Simulation summary

Task: estimate the Boltzmann equation in r²SCAN result for BeZnSn2As4 (I-4).
Answer: share of the lattice thermal conductivity that is tunnelling between modes at 300 K by the Boltzmann equation in r2SCAN 0.26 %, ratio of the best direction's lattice thermal conductivity to the worst's at 300 K by the Boltzmann equation in r2SCAN 1.16, lattice thermal conductivity in its worst direction at 300 K by the Boltzmann equation in r2SCAN 16.66 W/(m K), mean width of the phonons, as a share of their frequency, at 300 K by the Boltzmann equation in r2SCAN 0.44 % and mean lattice thermal conductivity in r2SCAN at 300 K 18.4 W/(m K)